Simulation summary

When an In atom (neighbours O at 2.11, 2.15, 2.17, 2.19 and 2.24 Å; nearest metal Zn at 3.13 Å; 2.07 Å from the defect) with the most spin in its sphere at an O vacancy (charge +1; the missing O was bonded to 3 In and 1 Ga; nearest metals In at 2.1 Å, In at 2.3 Å, Ga at 2.3 Å, In at 2.5 Å and Ga at 3.4 Å) in non-crystalline InGaZnO4 is calculated with r2SCAN meta-GGA (remark: not checked against measurements; a learned potential made the glass; it may ionize in a larger cell; this method's Ga and In couplings were 30 to 70% too small in two measured radicals; the isotropic part lacks core polarization; this form is never the stable one in HSE06), the isotropic ¹¹⁵In HFCC is 1335 MHz, the ¹¹⁵In A-tensor principal value (smallest by absolute value) is 1313 MHz, the ¹¹⁵In hyperfine interaction along the principal axis of second-strongest coupling is 1314 MHz and the principal ¹¹⁵In hyperfine coupling constant of greatest magnitude is 1377 MHz.